First-principles data

| Formula | Space group | Case | Method | Remark | Result |
|---|---|---|---|---|---|
| Al₂O₃-covered In₀.₅Ga₀.₅As(110) | - | As atom (bonded to 1 Si at 2.42 Å, 1 Ga at 2.48 Å and 1 In at 2.67 Å; bonded to the added Si; 0.5 Å into the In0.5Ga0.5As from the interface) at a Ga dangling bond (backed by three As) with Si in place of the Ga (charge +1; spin moment 1 μB; 1.0 Å into the In0.5Ga0.5As from the interface) in a stack | PBEsol ΔSCF on HSE06 geometries | atoms' shifts narrowly missed their lab check; one small model of the interface; the alloy is an ordered stand-in | initial-state part of the As 3d shift (relative to the mean line inside the In0.5Ga0.5As without the defect) 0.27 eV; final-state (screening) part of the As 3d shift (relative to the mean line inside the In0.5Ga0.5As without the defect) -0.01 eV |
| rock-salt MgO | - | Ptᵢ, in the lowest-energy configuration along its migration path | DFT-PBEsol | not checked against measurements | lowest principal value of the elastic dipole (positive if it expands the crystal) (charge +2, Fermi level at the valence band top) 15.5 eV; middle principal value of the elastic dipole (positive if it expands the crystal) (charge +2, Fermi level at the valence band top) 41.5 eV; highest principal value of the elastic dipole (positive if it expands the crystal) (charge +2, Fermi level at the valence band top) 47.9 eV |
| AlH(CH₃) adsorbate on the IrAl(110) slab with mixed Al–Ir termination and a pre-existing Al adlayer of 3.9 atoms/nm² | - | supercell area of 1.02 nm² | RPBE//rev-vdW-DF2 | the same calculation in rev-vdW-DF2 missed its lab check on clean surfaces; an adsorbed state may be short-lived; a bond is so stretched that an adsorbate may be little more than its pieces; the clean surface was searched harder than the layer | change in adsorption energy from the clean surface (positive if weaker) 1.17 eV |
| diamond (C) | - | (Be_C–N_C) defect complex, lowest-energy structure taken separately for each charge | DFT-r2SCAN | - | lowest principal value of the elastic dipole (positive if it expands the crystal) (charge 0) 3.8 eV; middle principal value of the elastic dipole (positive if it expands the crystal) (charge 0) 11.4 eV; highest principal value of the elastic dipole (positive if it expands the crystal) (charge 0) 12.6 eV |
| amorphous In-Ga-O with In:Ga = 1:5 | - | O atom (bonded to 1 In and 3 Ga; 2.94 Å from the defect) at an O vacancy holding two H (charge +2; as one H on metal and a hydroxyl; the missing O was bonded to 3 Ga; nearest metals Ga at 1.9 Å, Ga at 2.2 Å, Ga at 2.3 Å, In at 3.5 Å and Ga at 3.7 Å) | DFT-r2SCAN | not checked against measurements; a learned potential made the glass; without the cell's charged background, about 0.2 eV higher per unit of positive charge; with the core hole its sign may differ | initial-state O 1s binding-energy shift (relative to its element's mean in the defect-free film) 0.56 eV; initial-state O 1s binding-energy shift (relative to the same atom without the defect) 0.03 eV |
| the gas-phase protolysis BCl2F + HF → BClF2 + HCl | - | - | ωB97M-V//ωB97X-D3(BJ) | - | reaction enthalpy at 298 K -65.8 kJ/mol; Gibbs energy of reaction at 100 °C and 1 bar -66.3 kJ/mol; Gibbs energy of reaction at 200 °C and 1 bar -66.3 kJ/mol; Gibbs energy of reaction at 300 °C and 1 bar -66.3 kJ/mol; Gibbs energy of reaction at 400 °C and 1 bar -66.2 kJ/mol |
| surface reaction CCHCHCHCC_ads → CCCHCHCC_ads + H_ads on single-crystal Ir(100) | - | - | r2SCAN+rVV10//rev-vdW-DF2 | the same calculation in rev-vdW-DF2 missed its lab check | activation barrier from the adsorbed reactant 0.42 eV |
| (Li, In)-codoped w-ZnO with Li on 16.7% and In on 16.7% of cation sites | - | zero stress, single Zn₃₂Li₈In₈O₄₈ SQS, lowest-energy unconstrained switching path found, 48 f.u. reversed | DFT (LDA) | not checked against measurements | switching barrier 36.8 meV per formula unit |
| beta-Ga2O3 | C2/m | In on Ga's site next to Li on Ga's site, charge -2, on the Ga site with 6 O at 1.94 to 2.07 Å, atom: Li with 6 O at 1.97 to 2.29 Å, part of the defect | r2SCAN ΔSCF | such values missed their lab check, which had only other elements | core-level Li 1s binding-energy shift (relative to Li on Ga's site at charge -2) 0.02 eV; initial-state part of the Li 1s shift (relative to Li on Ga's site at charge -2) 0.02 eV; final-state (screening) part of the Li 1s shift (relative to Li on Ga's site at charge -2) 0.00 eV |
| wurtzite AlN | - | (Ge_Al–S_N) defect complex, lowest-energy structure taken separately for each charge | DD-r2SCAN | the pair may not be bound; not checked against measurements | relaxation volume (charge +2, Fermi level at the valence band top) 13.0 Å³; relaxation volume (charge +2, Fermi level at the conduction band bottom) 27.0 Å³; slope of the formation energy with tensile biaxial strain in the (001) plane (charge +2, Fermi level at the valence band top) -65 meV/%; slope of the formation energy with tensile strain under uniaxial stress along [100] (charge +2, Fermi level at the valence band top, minimum over orientations) -24 meV/%; slope of the formation energy with tensile strain under uniaxial stress along [100] (charge +2, Fermi level at the valence band top, maximum over orientations) -21 meV/% |
| amorphous In-Zn oxide (In:Zn = 2:1) | - | O atom (neighbours Zn at 2.01 Å (which has 4 O), In at 2.11 Å (5 O), In at 2.11 Å (6 O); 2.48 Å from the defect) at an O vacancy with one H 3.8 Å away (charge -1; as H on metal; the missing O was bonded to 3 In and 1 Zn; the metals nearest to the vacant site are Zn at 1.8 Å, In at 1.8 Å, In at 2.2 Å, Zn at 2.9 Å and In at 3.2 Å) | r2SCAN ΔSCF | not checked against measurements; a learned potential made the glass; it may ionize in a larger cell; metals trap two of the electrons, and in HSE06 such forms are almost never as stable as charge +1; without the cell's charged background, about 0.2 eV higher per unit of positive charge | core-level O 1s binding-energy shift (relative to its element's mean in the defect-free film) -0.81 eV |
| m-HfO₂ | - | (Ta_Hf–Y_Hf) defect complex, charge 0, atom: Y with 7 O at 2.16 to 2.33 Å, part of the defect | HSE06 ΔSCF on r2SCAN geometries | such values missed their lab check, which had only other elements | core-level Y 3d binding-energy shift (relative to Y on Hf's site at charge -1) 0.31 eV |
| zinc-blende GaAs | F-43m | Ga on As's site next to Ga on As's site, charge 0, spin 1, about Cs symmetry, nucleus: As with 4 Ga at 2.45 to 2.47 Å, 3.98 Å from the atom with the most spin | PBEsol on HSE06 geometries | the ground state is unsure; not a gapped ground state in this method | quadrupole coupling eQVzz/h of ⁷⁵As -7.61 MHz; net spin on the atom (in its Voronoi cell) 0.051 electrons |
| atomic H adsorbed on Al/Sc-terminated Al3Sc(111) precovered with 2.5 Me-amd per nm² | - | 2.03 nm² cell, Me-amd: N,N'-dimethylacetamidinate | RPBE//rev-vdW-DF2 | the same calculation in rev-vdW-DF2 missed its lab check on clean surfaces; the clean surface's cell may differ in width | change in adsorption energy from the clean surface (positive if weaker) 0.07 eV |
| amorphous In-Ga-Zn oxide (In:Ga:Zn = 2:1:1) | - | O atom (neighbours Zn at 1.98 Å (which has 4 O), In at 2.11 Å (6 O), In at 2.18 Å (6 O), In at 2.19 Å (5 O); 2.28 Å from the defect) at an O vacancy (charge +2; the missing O was bonded to 3 In and 1 Zn; nearest metals In at 2.2 Å, In at 2.4 Å, In at 2.4 Å, Zn at 2.9 Å and Ga at 3.5 Å), 1 eV broadening, energy scale calibrated to ZnO's measured peak | r2SCAN with a full core hole | not checked against measurements; a learned potential made the glass; includes a lasting rearrangement of the glass | peak cross-section of the O K-edge absorption (1st of 2 peaks) 1.24 Mb; peak cross-section of the O K-edge absorption (2nd of 2 peaks) 1.02 Mb |
| bare GaAs(110) with an in-plane strain of −3.0% | - | neutral Si atom on Ga's site, 1.27 nm² supercell | HSE06-D3(BJ)//r2SCAN+rVV10 | r2SCAN+rVV10 missed its lab check; its electronic state is in doubt | segregation energy from the sixth atomic layer to the second atomic layer (negative if favourable) -0.53 eV; segregation energy from the sixth atomic layer to the fourth atomic layer (negative if favourable) -0.26 eV |
| cubic BN | F4̄3m, no. 216 | primary N recoil, [0.32 -0.48 1] knock-on in a 184-atom cell at 0 K, 4-fold coordinated by B, launched 26° from the vector to a bonded neighbour, initial line of flight passing 0.6 Å from the N atom 4.4 Å ahead | r2SCAN molecular dynamics | not checked against measurements | energy stored in the relaxed damage (after a recoil of 56.3 eV) 15.37 eV; energy stored in the relaxed damage (after a recoil of 61.6 eV) 15.37 eV |
| near-interface H interstitial in Al₂O₃/Ge(001) | - | 0.2 Å into the Ge from interface 1, the upper (001) face of Ge against Al2O3, bonded to 1 O at charge +1, bonded to 1 Ge at charge -1 | DFT-HSE06 | one site in one model; not converged with the cell's size; its depth differs with its charge; this method missed its lab check | effective correlation energy U (charge 0) -1.59 eV |
| bare GaN(10-10) | - | ordered monolayer of the alcohol C4H10O (R-OH → RO* + H*, R = butyl, H* on a surface anion), 3.04 molecules per nm², 1 per cell | rev-vdW-DF2 | this kind of calculation missed its lab check; such tilts were far too large | tilt of the tails from the surface normal 84 degrees |
| gas-phase dissociative electron attachment e⁻ + CrCp(NH2) → Cr(NH2) + Cp⁻ | - | - | ωB97M-V//ωB97X-D3(BJ) | not checked against measurements | thermochemical threshold energy at 0 K 1.73 eV |
| uncovered (101̄0) surface of hexagonal wurtzite-type ZnO | - | ordered monolayer of the thiol C11H25NS (R-SH → RS* + H*, R = 11-aminoundecyl, H* on a surface anion) | r2SCAN+rVV10 on rev-vdW-DF2 geometries | not checked against measurements; a small difference, which magnifies errors | reaction energy per added molecule (on going from 2.98 to 3.98 per nm², negative if favourable) -2.5 eV; reaction energy per added molecule (on going from 3.98 to 4.47 per nm², negative if favourable) -2.7 eV |
| 4H-SiC | - | La_Si, 1×10²⁰ neutral defects per cm³ on Si k sites of the 4H polytype, 1 unpaired electron each | HSE06 (partly with r2SCAN force constants) + T-matrix and Boltzmann transport | the same calculation in r2SCAN missed its lab check; leaves out scattering by the defect's spin or reorientation; from a small supercell, whose images affect the defect strongly; the force constants are rough | mean phonon-defect scattering rate from the force-constant change alone (2 THz) 1.8 ns⁻¹; mean phonon-defect scattering rate from the force-constant change alone (3 THz) 20 ns⁻¹; mean phonon-defect scattering rate from the force-constant change alone (4 THz) 320 ns⁻¹; mean phonon-defect scattering rate from the force-constant change alone (6 THz) 200 ns⁻¹; mean phonon-defect scattering rate from the force-constant change alone (8 THz) 120 ns⁻¹; mean phonon-defect scattering rate from the force-constant change alone (12 THz) 77 ns⁻¹ |
| the aqueous reaction H2O + Si(OH)3(Si(SiH3)3) → Si(OH)4 + SiH(SiH3)3 | - | undissociated molecules at 1 mol/L in pure water, no explicit solvent | LC-ωPBE-D3(BJ)/SMD//B3LYP-D4 | checked against only a few measurements | Gibbs energy of reaction at 25 °C -97.5 kJ/mol |
| β-Si₃N₄(0001) with surface densities of 6.0 nm⁻² for NH₂ and 6.0 nm⁻² for NH | - | band of the Si-N stretch of NH bonded to Hf and Si (mixed with the rock of NH2 bonded to Si; one mode per cell) at the reacting site after the step N-H* + HfCp(NMe2)3 → N-Hf(C5H5)(NMe2)2* + HNMe2, 1.5 nm² surface cell | rev-vdW-DF2 | the product may have lower forms | mean length of the stretching bonds 1.742 Å |